Crystal, Symmetry, Functional, Remark, Result
W2CS2, P63/mmc, DFT (r2SCAN), -, atomic volume 15.3 Å^3/atom
NaLuSnO4, Pnma, r²SCAN+rVV10, -, atomic volume 12.8 Å^3/atom
magnesium platinum oxide Mg4PtO6, C2/m, DFT (r2SCAN), -, energy above the convex hull of competing phases 26 meV per atom
"lithium-doped CuI with a dopant concentration of 10^15.5 cm⁻³, grown at 100 °C with anion share 0.8 and a hydrogen partial pressure of 10^0 bar", -, VASP (PBEsol with hybrid band edges), "hydrogen from H2 or its compound with the anion, whichever gives it the lower chemical potential", log₁₀ of the free-hole density nh in cm⁻³ 18.24; acceptor level EA 0.150 eV; log10 of the solubility limit in cm⁻³ 20.87; dopant supersaturation -0.397 eV